Computed values

compound; symmetry; system; theory; remark; defect formation energy [eV]
Li5CuO4; C2/m, #12; neutral lithium-on-copper antisite, relative to the pure elements, supercell of 40 atoms; DFT-r2SCAN; doubtful; 1.16